(100)-oriented orthorhombic SrSbBr surface (Fdd2), 6.2 Å thick film | DFT (PBE) (remark: doubtful: the cells may differ in a second way, such as a distortion that only some of them made, so their differences needn't come from the stated change) | E$_{vac}$ − E$_{VBM}$ 4.14 eV
trigonal lithium hexafluorohafnate (Li$_2$HfF$_6$) (P$\bar{3}$1m), (10$\bar{1}$0) surface plane, 8.6 Å thick film | DFT (r2SCAN) | E$_{vac}$ − E$_{VBM}$ 9.28 eV
BAs, sheet | RPBE+D3 | E$_{vac}$ − E$_{VBM}$ 4.79 eV
BaSrF2Cl2 (Imma), (110) surface, 6.5 Å film | revTPSS | E$_{vac}$ − E$_{VBM}$ 6.58 eV
Al$_4$InGaSe$_6$, free-standing 2D crystal | DFT (PBEsol) (remark: doubtful) | E$_{vac}$ − E$_{VBM}$ 5.89 eV
Bi$_6$SeS$_2$Te$_6$, free-standing 2D crystal | HSE06@PBE | E$_{vac}$ − E$_{VBM}$ 5.75 eV
(11$\bar{2}$0)-oriented rhombohedral ordered Ga$_{0.5}$Al$_{0.5}$N surface (R3m), 6.3 Å thick film | HSEsol | E$_{vac}$ − E$_{VBM}$ 6.57 eV
In4Te2SeS, sheet | PBE+D3(BJ) | E$_{vac}$ − E$_{VBM}$ 5.65 eV